formula; case; theory; remark; result
low-cristobalite SiO2(101) (single-silanol coverage: 4.9 nm⁻²); band of the Hf-O stretch of OH bonded to Hf (one mode per cell) at the reacting site before the step Hf-O-H* + Ti(OMe)4 → Hf-O-Ti(OMe)3* + MeOH (earlier: HfCl4 binds at O-H and loses Cl as HCl, then H2O replaces the grafted group's Cl with OH, releasing HCl (three times)), 1.6 nm² per periodic cell; DFT-PBEsol; "such values missed their lab check in r2SCAN+rVV10; less sure, as it couples to atoms that were held"; harmonic vibrational wavenumber ν̃ 700 cm-1
Si(111) surface capped with one H per outermost atom and then modified by adding HCl at an areal density of 3.5 nm⁻²; recoil ejection of SiH3 from the surface, recoil group: whole SiH3, direction: outward normal, surface attachment: 1 Si-Si bond, depth of group's Si below highest atom: 0.89 Å, cell: 1.15 nm², temperature: 0 K; r²SCAN molecular dynamics; not checked against measurements; "outward E_kin of SiH3 after escape (estimate for 3.985 eV recoil) 0.03 eV; outward E_kin of SiH3 after escape (estimate for 4.532 eV recoil) 0.84 eV"
amorphous InZnO_x (In/Zn = 5/1); "O atom (bonded to 3 In and 1 Zn; 3.07 Å from the defect) at an O vacancy holding two H (charge 0; as two H on metals; the missing O was bonded to 3 In; nearest metals In at 1.8 Å, In at 2.2 Å, In at 2.3 Å, In at 3.1 Å and In at 3.3 Å)"; DFT (r2SCAN); "not checked against measurements; a learned potential made the glass; includes a lasting rearrangement of the glass; with the core hole its sign may differ"; "O 1s XPS binding energy shift (initial-state approximation) referenced to the mean of all O sites in the defect-free film 0.19 eV; initial-state chemical shift of the O 1s XPS binding energy from the same atom's defect-free value 0.16 eV"
(-111) surface of monoclinic HfO2, bare at first, then loaded with 3.1 HCl per nm²; removal of one surface atom as H2O(g), 1.31 nm² slab cell; RPBE//r²SCAN+rVV10; "not checked against measurements; a rebuilt layer, which a real surface needn't reach; an upper bound"; minimum removal energy over the sites sampled, any ligands coming from the surface 0.78 eV
unfunctionalized (0001) face of hexagonal La2O3; "surface O atom (bonded to O and 4 La; 2.2 Å below the adsorbate-free surface's top heavy atom) beside reacted F2 (split into 2 × F (on La)), θ = 0.83 nm⁻²"; PBEsol ΔSCF on r²SCAN+rVV10 geometries; "its lab check passed, but had no case like this; other products may be lower; a little less sure, as it converged slowly"; BE(O 1s) relative to E_vac of the surface prior to adsorption (single-line experimental calibration) 536.36 eV
aqueous-phase attack of the HF2⁻ ion that cleaves the Si–N bond of SiF3-NHSiH3 (a cluster representing silicon nitride); 1 extra explicit H2O, etchant concentration 1 mol/L, stepwise via adduct; DLPNO-CCSD(T)/CBS//B3LYP-D4 plus ωB97M-V/SMD solvation; "this method missed its lab check; the vibrations don't confirm a saddle; with so few waters the separated reactants lie too high, so the etchant seems too reactive"; first transition-state free energy referenced to the reactants at infinite separation (silicon–fluorine bond formation, 25 °C) 26.4 kJ/mol
decomposition of adsorbed CC(O)O to adsorbed CO2 and adsorbed atomic carbon on the Rh(100) surface; -; harmonic transition-state theory on optB88-vdW//rev-vdW-DF2; the same calculation in rev-vdW-DF2 missed its lab check on barriers; "log10 of the forward rate coefficient in s⁻¹ at 200 °C 10.0; log10 of the forward rate coefficient in s⁻¹ at 300 °C 10.7; log10 of the forward rate coefficient in s⁻¹ at 400 °C 11.1; common logarithm of the rate constant of the back reaction in s⁻¹ per site, at 300 °C and unit coverages 3.4"
protonolysis reaction NbI5 + (CH3)2NNH2 → Nb(CH3N(CH3)NH)I4 + HI in the gas phase; -; transition-state theory with Eckart tunneling on r²SCAN-D4//ωB97X-D3(BJ); "the same calculation in ωB97M-V missed its lab check on rates; part of the path wasn't followed, so the barrier may be higher; overstated, as the saddle lies below the reactants"; "log₁₀ of the rate coefficient in cm³ molecule⁻¹ s⁻¹ at 100 °C in the high-pressure limit -15.7; log₁₀ of the rate coefficient in cm³ molecule⁻¹ s⁻¹ at 200 °C in the high-pressure limit -15.8; log₁₀ of the rate coefficient in cm³ molecule⁻¹ s⁻¹ at 300 °C in the high-pressure limit -15.9; log₁₀ of the rate coefficient in cm³ molecule⁻¹ s⁻¹ at 400 °C in the high-pressure limit -15.9"
theta-Al2O3; hafnium-for-aluminum substitution complexed with a silicon-for-aluminum substitution, most stable geometry for each charge state; hybrid DFT (HSE06); "the supercell may bias an open shell's anisotropy; not checked against measurements"; "change in defect formation energy at -1.5% volumetric strain under hydrostatic deformation, charge state -1, Fermi level at the VBM 265 meV; change in defect formation energy at +1.5% volumetric strain under hydrostatic deformation, charge state -1, Fermi level at the VBM -262 meV; change in defect formation energy at -2% biaxial strain in the (001) plane for charge state -1, with the Fermi level at the VBM 288 meV; change in defect formation energy at +2% biaxial strain in the (001) plane for charge state -1, with the Fermi level at the VBM -240 meV; change in defect formation energy at -1% strain under uniaxial stress along [100], charge state -1, Fermi level at the VBM -19 meV; change in defect formation energy at +1% strain under uniaxial stress along [100], charge state -1, Fermi level at the VBM 25 meV"
Si0.5Ge0.5(100), with OH on each dimer's Si and H on its Ge, on alternate sides of the row; "C atom (in C5H2F6O2; bonded to O and 2 C) of reacted hexafluoroacetylacetone (enol) (inserted into a surface Ge-Si bond), coverage 0.82 per nm²"; r²SCAN ΔSCF on r²SCAN+rVV10 geometries; "not checked against measurements; one random arrangement of the alloy; other products may be lower; less sure, as electrons probably drifted into a level that the hole pulls down"; "C 1s core-electron binding energy (CEBE) shift relative to C attached to O and 2 C in hexafluoroacetylacetone vapor, with heavy neighbors 1.31, 1.36 and 1.52 Å away -3.25 eV; final-state (screening) part of the C 1s shift (relative to C bonded to O and 2 C in gaseous Hhfac, 1.31, 1.36 and 1.52 Å from its heavy neighbours) -1.61 eV"
amorphous In-Zn oxide (In:Zn = 1:5); "H atom (of a hydroxyl; nearest O at 0.967 and 2.48 Å; its O has Zn at 1.99 Å (which has 5 O), Zn at 2.03 Å (4 O), Zn at 2.15 Å (5 O)) at interstitial H (charge +1; as a hydroxyl; nearest metals Zn at 2.2 Å, Zn at 2.3 Å, Zn at 2.5 Å, Zn at 2.8 Å and Zn at 2.9 Å)"; DFT (r2SCAN); "such values missed their lab check, which had only other elements; a learned potential made the glass"; "²H quadrupole coupling constant C_Q 0.306 MHz; η (EFG) 0.02"
amorphous SiO2 on amorphous InGaZnO4 (model 2); "added F atom (bonded to 1 Si at 1.61 Å; 2.1 Å into the amorphous SiO2 from the interface) at an O vacancy with added 2 F (charge 0; 1.8 Å into the amorphous SiO2 from the interface) in a stack"; HSE06 ΔSCF; "atoms' shifts narrowly missed their lab check; one small model of the interface"; F 1s core-level binding energy referenced to the a-InGaZnO4 VBM (calibrated against one experimental line) 684.02 eV